| compound | space group | system | method | remark | result |
|---|---|---|---|---|---|
| NbInTl4S6 | #8 | P_S (site 1 of 6), 8.33% P | rev-vdW-DF2 | - | lattice constant a 21.49 Å; lattice constant b 3.988 Å; lattice constant c 7.374 Å; mean distance from the doped site to its nearest neighbour 2.353 Å; change in volume per atom -0.641 % |
| AlGaS3 | #9 | - | PET-MAD-S 1.6 (machine-learned potential) | without LO-TO splitting | highest zone-center phonon frequency 496 cm-1 |
| Sn2Li7 | #65 | Cd_Sn (next to 14 Li), 1 in 8 | r2SCAN meta-GGA | - | density of states within about 0.4 eV of the Fermi level 0.228 states/eV per atom |
| CdI2-type HfS2 | - | two-dimensional crystal, 3 layers | HSE06@PBE | - | calculated smallest direct gap 2.945 eV |
| InGa2As3 | Imm2 | (100) surface, 6.1 Å film | DFT-LDA | - | mean distance to the nearest neighbour 2.460 Å; distance between the film's outermost nuclei 4.678 Å; shortest distance between two atoms 2.412 Å |
| Mo3GeSi5 | #42 | neutral V_Mo (next to 1 Ge and 9 Si), 27-atom cell, from the pure elements | r2SCAN+SOC | doubtful: it includes the strain energy of another functional's geometry | formation energy 4.01 eV |
| norsethite MgBaC2O6(11-20) | #166 | 5.0 Å film | HSE06@PBE | - | ionization energy 7.86 eV |
| α-NaS(10-10) | #189 | 4.4 Å film | DFT (PBE) | - | ionization energy 3.53 eV |
| ZnAlCrS4 | Imma | - | r2SCAN+rVV10 | doubtful: it includes the strain energy of another functional's geometry | energy of mixing from ZnCr2S4 and ZnAl2S4 in the I41/amd structure -3.266 meV/atom |
| AsP2N5 | #8 | - | GLLB-SC | - | hole mass (harmonic mean over directions) 1.215 m_e |
| ordered W0.5Mo0.5S2 | #12 | two-dimensional crystal, 1 layer | vdW-DF-cx | - | ionization energy 5.99 eV |
| HfZrSnSe6 | Cm | sheet, 1 layer | DFT-LDA | - | ionization energy 6.03 eV |